Simulation summary

According to r²SCAN+rVV10, one H2O molecule in standard-density a-SiO2 network prepared by the bond-switch technique (at one cell's bottleneck, in a ring of 8 Si and 8 O atoms, centred 1.98 Å from the nearest atom of the undisturbed glass, closest contact H to O 1.60 Å) (remark: not checked against measurements; the glass is a bond-switching model) has an ETS − E_gas for permeation (TS: highest point of the easiest path through the glass, gas: free-gas reference state) of 0.46 eV, a diffusion activation energy ED (maximum along the most favourable pathway through the glass, measured from the most stable site) of 1.09 eV and a zero-point vibrational energy correction to the permeation barrier height of 0.12 eV.